With rev-vdW-DF2//r2SCAN+rVV10, we obtain for Hf(NEtMe)4 adsorbed on amorphous SiO2 with 4.1 OH per nm² (coverage 0.69 per nm², reacted: HfC12H33N4 (with H from the surface, on O)) (remark: the same calculation in r2SCAN+rVV10 missed its lab check; one small patch, and a learned potential made the glass; the surface is metastable, as it has a lower form; other products may be lower) a reactive adsorption energy E<sub>ads</sub> vs. gas-phase adsorbate (more negative = stronger binding) of -2.42 eV.
Calculations on Cl<sub>2</sub>/Si(100)-(2×1)-Cl (one Cl bonded to each dimer atom) (coverage 0.85 per nm², reacted: split into 2 × Cl (on Si), 1 Cl-Cl bond opened) with HSE06-D3//r2SCAN+rVV10 (remark: not checked against measurements; other products may be lower) yield a reactive adsorption energy E<sub>ads</sub> vs. gas-phase adsorbate (more negative = stronger binding) of -1.53 eV.